Co2FeN3 (No. 44)
functional: r2SCAN
modulus of rigidity (G): 73 GPa
elastic modulus (E): 193 GPa

NdAgS2 (R-3m)
functional: r2SCAN+rVV10
modulus of rigidity (G): 19 GPa
elastic modulus (E): 52 GPa

Sc4GaN3 (No. 194)
functional: r2SCAN
modulus of rigidity (G): 113 GPa
elastic modulus (E): 271 GPa

Hf2Ta13Hg3 (No. 35)
functional: r2SCAN
modulus of rigidity (G): 54 GPa
elastic modulus (E): 144 GPa

LiTlCd2Te4 (No. 31)
functional: r2SCAN+rVV10
modulus of rigidity (G): 11 GPa
elastic modulus (E): 30 GPa

Sn5O6 (No. 15)
functional: r2SCAN
modulus of rigidity (G): 23 GPa
elastic modulus (E): 55 GPa

KZr3C2S2 (No. 166)
functional: r2SCAN
modulus of rigidity (G): 81 GPa
elastic modulus (E): 197 GPa

yttrium(III) telluride (No. 166)
functional: r2SCAN+rVV10
modulus of rigidity (G): 16 GPa
elastic modulus (E): 40 GPa

Mg2CdBe2Te5 (No. 4)
functional: r2SCAN+rVV10
modulus of rigidity (G): 20 GPa
elastic modulus (E): 53 GPa

LiBeVO4 (No. 82)
functional: r2SCAN
modulus of rigidity (G): 43 GPa
elastic modulus (E): 104 GPa

niobium tetratelluride (No. 130)
functional: r2SCAN+rVV10
modulus of rigidity (G): 26 GPa
elastic modulus (E): 64 GPa

Pr2NiO4 (No. 139)
functional: r2SCAN
modulus of rigidity (G): 83 GPa
elastic modulus (E): 213 GPa

ZrNb2C2 (No. 12)
functional: r2SCAN
modulus of rigidity (G): 100 GPa
elastic modulus (E): 257 GPa

NaSr4GdYAl(BO3)6 (P1)
functional: r2SCAN
modulus of rigidity (G): 47 GPa
elastic modulus (E): 119 GPa

NaHoSn2Se4 (Pbam)
functional: r2SCAN
modulus of rigidity (G): 25 GPa
elastic modulus (E): 58 GPa

CrRuB8 (No. 14)
functional: r2SCAN
modulus of rigidity (G): 226 GPa
elastic modulus (E): 528 GPa

KInGe4Se10 (I-4)
functional: r2SCAN+rVV10
modulus of rigidity (G): 5 GPa
elastic modulus (E): 13 GPa

Sr2Ca3V3O13 (No. 2)
functional: r2SCAN+rVV10
modulus of rigidity (G): 37 GPa
elastic modulus (E): 97 GPa

NdGeSbO6 (P312)
functional: r2SCAN
modulus of rigidity (G): 74 GPa
elastic modulus (E): 193 GPa

CoNi6N (No. 148)
functional: r2SCAN
modulus of rigidity (G): 74 GPa
elastic modulus (E): 198 GPa

T′-Nd2CuO4 (I4/mmm)
functional: r2SCAN
modulus of rigidity (G): 68 GPa
elastic modulus (E): 178 GPa

LaY3Hf3N8 (No. 36)
functional: r2SCAN
modulus of rigidity (G): 108 GPa
elastic modulus (E): 271 GPa

Mg2Hg7Se2S7 (No. 44)
functional: r2SCAN+rVV10
modulus of rigidity (G): 14 GPa
elastic modulus (E): 39 GPa

Ba2IrTaO6 (Fm-3m)
functional: r2SCAN
modulus of rigidity (G): 96 GPa
elastic modulus (E): 247 GPa

Ta3V2Si3B (No. 193)
functional: r2SCAN
modulus of rigidity (G): 151 GPa
elastic modulus (E): 371 GPa

AgAuSc2O4 (No. 166)
functional: r2SCAN+rVV10
modulus of rigidity (G): 40 GPa
elastic modulus (E): 110 GPa

vanadium pentoxide (No. 62)
functional: r2SCAN+D4
modulus of rigidity (G): 34 GPa
elastic modulus (E): 83 GPa

GdTa7O19 (No. 188)
functional: r2SCAN
modulus of rigidity (G): 53 GPa
elastic modulus (E): 147 GPa

CsRbNa2TiO4 (No. 46)
functional: r2SCAN+rVV10
modulus of rigidity (G): 15 GPa
elastic modulus (E): 39 GPa

LiRhCdSn (R-3m)
functional: r2SCAN+rVV10
modulus of rigidity (G): 35 GPa
elastic modulus (E): 95 GPa

Ba2PdPt (No. 164)
functional: r2SCAN
modulus of rigidity (G): 17 GPa
elastic modulus (E): 45 GPa

TiGe6NbMoF24 (No. 2)
functional: r2SCAN+U+rVV10
modulus of rigidity (G): 10 GPa
elastic modulus (E): 27 GPa